First-principles data

Task: estimate the PBEsol ΔSCF on r2SCAN+rVV10 geometries result for a surface Zr atom (bonded to 6 O; 1.4 Å below the adsorbate-free surface's top heavy atom) beside intact adsorbed acetone on hydroxylated monoclinic ZrO₂ (-111) facet with 4.5 μ-OH groups per nm² (areal coverage of 0.75 per square nanometer) (remark: its lab check passed, but had no case like this; a bond of the surface opens; less sure for a transition metal in a compound).
Answer: ΔBE(Zr 3d5/2) vs. the substrate peak 0.35 eV